Simulation summary

FeCu2Co2Pt4 (space group Cm) was studied in LDA (remark: doubtful: it includes the strain energy of another functional's geometry), where its formation energy per atom equals -0.01 eV/atom.

Within LDA, cubic Cs₂RuF₆ (space group Fm-3m) (remark: doubtful: it includes the strain energy of another functional's geometry) is found to have a formation energy per atom of -2.63 eV/atom.